Simulation summary

At the r2SCAN meta-GGA level, WNiIr2 (I4/mmm) shows a magnetization of 0.051 T and a DOS spin polarization at EF of -14 %.
At the r²SCAN+U level, lanthanum manganese oxide (La2Mn2O7) (Fd-3m) shows an O 2p PDOS per atom integrated over occupied states of 4.8 and an occupied O 2p band center relative to the valence band maximum of -2.01 eV.
At the r2SCAN meta-GGA level, Tb(SO4)F·H2O (P21/c) shows a me*[001] of 1.4 m_0, a conduction-band effective mass along b of 3.3 m_0 and a me* (⊥ bc) of 3.8 m_0.
At the r²SCAN+U level, Co3PaO6 (P-1) shows a magnetic moment on the protactinium atom of 0.06 μ_B.
According to r2SCAN meta-GGA, Ag4Zn5Ga (P4/mmm) has a width of the hyperbolic frequency range of 0.00 eV and an avg. Im ε_inter for λ from 800 to 2500 nm of 40.
According to r2SCAN meta-GGA, the Y-Mg-Pt compound YMg3Pt (P21/m) has an absorptive part of the interband relative permittivity at 3 eV of 8.2 and an absorptive part of the interband relative permittivity at 5 eV of 4.4.
At the r2SCAN meta-GGA level, Zr4CSe5 (C2/m) shows a DOS(EF) of 0.35 per eV per atom.
At the r2SCAN meta-GGA level, strontium zirconium niobium oxide (Sr2ZrNbO6) (Fm-3m) shows a λ at the reflectance dip of 660 nm and a dip reflectivity R_dip of 0.0 %.
At the r²SCAN+U level, TlCe(CO3)2 (C2/c) shows a magnetization of 0.079 T.
According to r²SCAN+SOC, sodium calcium beryllium fluoride (NaCaBeF5) (C2/c) has a spin splitting of the valence band of 0.00 meV, a valence-band spin-splitting constant of 0.00 eV Å, a spin splitting ΔCB of 0.00 meV and a coefficient α of the linear-in-k spin splitting in the conduction band of 0.00 eV Å.
According to r²SCAN+rVV10, Sm(NH2SO3)3·H2O (P-1) has an incompressibility of 32 GPa.
According to r2SCAN meta-GGA, the Li-Mg-Hg compound Li3MgHg2 (P-3m1) has a Hg 5d contribution to N(EF) in states per eV per Hg atom of 0.007.
At the r²SCAN+rVV10 level, OsNaH2Br8 (C2/m) shows a modulus of the Os atomic spin moment with SO coupling of 1.59 μ_B.
According to r2SCAN meta-GGA, TmCu2Si2 (I4/mmm) has an absorption cross section per particle volume (C_abs/V) for a small sphere immersed in water, 400 to 700 nm of 15 μm²/μm³ and an absorption cross section per particle volume (C_abs/V) for a small sphere immersed in water, 700 to 1350 nm of 6.3 μm²/μm³.
At the HSE06 hybrid DFT level, strontium iron zirconium oxide (Sr3Fe2ZrO9) (P-3m1) shows a largest absolute integrated magnetization in any Fe atomic sphere of 3.52 μ_B.
At the r2SCAN meta-GGA level, Pt2CaB2C (I4/mmm) shows a C11 of 265 GPa, a C12 of 161 GPa, a C13 of 138 GPa, a C33 of 311 GPa, a C44 of 58.8 GPa and a C66 of 150 GPa.
At the r²SCAN+rVV10 level, magnesium zinc indium bromide (MgZnInBr5) (C2/c) shows an E_above_hull of 41 meV atom⁻¹, a cohesion energy of 2.86 eV/atom and a theoretical density of 4.23 g/cc.
According to r2SCAN meta-GGA, the Mo-Pd-In compound MoPd6In (P4/mmm) has a C11 of 265 GPa, a C12 of 146 GPa, a C13 of 145 GPa, a C33 of 254 GPa, a C44 of 89.3 GPa and a C66 of 96.5 GPa.
At the r2SCAN meta-GGA level, the Ti-Ni-Zn compound Ti4NiZn5 (P4/mmm) shows a Drude plasma frequency of 4.15 eV, a root-mean-square Fermi velocity of 4.25 ×10⁵ m/s, a ρ0λ product of 12.8 ×10⁻¹⁶ Ω m², a min. plasma freq. of 2.94 eV, a maximum Drude plasma frequency of 4.63 eV and a ρ × λ (best axis) of 10.2 ×10⁻¹⁶ Ω m².
At the r2SCAN meta-GGA level, yttrium zinc germanide (YZnGe) (P63/mmc) (remark: metallic, and in good metals electrons carry most of the heat) shows a ratio of bulk modulus to shear modulus of 1.37, a P-wave velocity VP of 5.26 km/s, a shear-wave speed cs of 3.20 km/s, an average speed of sound of 3.53 km/s, a TD of 386 K and an amorphous limit of the lattice thermal conductivity of 0.87 W/(m K).
According to r²SCAN+rVV10, barium indium bismuth phosphide (Ba2In2Bi2P) (C2/m) has an absorptive part of the interband relative permittivity at 0.5 eV of 34, an absorptive part of the interband relative permittivity at 0.75 eV of 18, an absorptive part of the interband relative permittivity at 1 eV of 13, an absorptive part of the interband relative permittivity at 1.25 eV of 12, an absorptive part of the interband relative permittivity at 1.5 eV of 11 and an absorptive part of the interband relative permittivity at 2 eV of 9.4.
At the r²SCAN+U level, calcium chromium tantalum oxide (Ca2CrTaO6) (I4/m) shows a separation of the two highest valence bands in the VBM spin channel of 0.24 eV.
At the r2SCAN meta-GGA level, the Y-Ir-Pt-Zn compound Y3IrPt2Zn3 (P-62m) (remark: metallic, and in good metals electrons carry most of the heat) shows a ratio of bulk modulus to shear modulus of 3.17, a P-wave velocity VP of 4.01 km/s, a shear-wave speed cs of 1.89 km/s, an average speed of sound of 2.13 km/s, a TD of 236 K and an amorphous limit of the lattice thermal conductivity of 0.60 W/(m K).
At the r²SCAN+rVV10 level, La5RuTe4 (I4/m) shows a La 5d PDOS per atom integrated over occupied states of 2.1, a mean energy of the filled lanthanum 5d states measured from the Fermi level of -2.74 eV, a La 4f PDOS per atom integrated over occupied states of 0.2, a mean energy of the filled lanthanum 4f states measured from the Fermi level of -2.20 eV, a Ru 4d PDOS per atom integrated over occupied states of 7.3 and a mean energy of the filled ruthenium 4d states measured from the Fermi level of -2.21 eV.
According to r²SCAN+rVV10, Zn3AsI3 (Pm) has an average electron effective mass of 0.18 m_0.
At the r²SCAN shifted to the HSE06 gap level, calcium yttrium nitride (Ca3Y3N5) (P-1) shows a real part of the refractive index at 589 nm with the electric field 42° off the a axis of 2.62, a refractive index at 41° from [001] at a wavelength of 589 nm of 2.93 and a refractive index at 589 nm in a direction 48° from the b axis of 3.12.
According to r²SCAN+rVV10, In2GeTe4 (I-42m) has a R(450 nm) of 39 %, a R(550 nm) of 36 %, a R(633 nm) of 35 % and a R(650 nm) of 34 %.
According to r2SCAN meta-GGA, La6O5N (C2/m) has a λ at the reflectance dip of 430 nm and a dip reflectivity R_dip of 6 %.
At the r2SCAN meta-GGA level, TaVW4 (P4/mmm) shows an incompressibility of 279 GPa.
According to r2SCAN meta-GGA, Mn3AlC2 (P63/mmc) has a Mn 3d PDOS per atom integrated over occupied states of 5.6, a mean energy of the filled manganese 3d states measured from the Fermi level of -2.97 eV, an Al 3p PDOS per atom integrated over occupied states of 2.4, a mean energy of the filled aluminum 3p states measured from the Fermi level of -3.68 eV, a C 2p PDOS per atom integrated over occupied states of 3.4 and a mean energy of the filled carbon 2p states measured from the Fermi level of -5.02 eV.
According to r2SCAN meta-GGA, the Ca-Ti-Ir-Al compound CaTiIr2Al (I-4m2) has a Ca-site Vzz of 2.63 ×10²¹ V/m², a quadrupole asymmetry parameter for calcium of 0.00, a Ca quadrupolar coupling constant CQ (absolute value) of 2.60 MHz, a Ca NQR frequency ν_NQR (highest line) of 0.557 MHz, a Ti-site Vzz of 1.95 ×10²¹ V/m² and a quadrupole asymmetry parameter for titanium of 0.00.
According to r²SCAN+U, MnZnMgSiO6 (Cmce) has a net magnetic moment μ of 0.30 Bohr magnetons per atom.